First-principles data

## low-density amorphous InGaZnO4 (4.75 g/cm³), O atom (bonded to 1 In, 1 Ga and 1 Zn at 1.80 to 2.10 Å), non-defective cell, melt-quench realization 6
LAK on r²SCAN geometries results
remark: such values missed their lab check; a learned potential made the glass
quadrupole coupling C_Q of ¹⁷O: -4.05 MHz